Simulation summary

Ni₂AuSn₂ in P3m1, trigonal, neutral vacant gold site, 30-atom cell | r2SCAN | mean outward shift of the defect site's first shell of neighbours: -0.075 Å | largest shift of a host atom: 0.184 Å